- initially clean m-HfO2(001) with 5.7 HCl/nm² adsorbed (rearranged structure), removal of one surface atom as HfCl4(g), 1.05 nm² surface cell: HSE06//r2SCAN+rVV10 (remark: not checked against measurements; a rebuilt layer, which a real surface needn't reach; an upper bound) E_removal (easiest site found, any ligands from the surface) 2.65 eV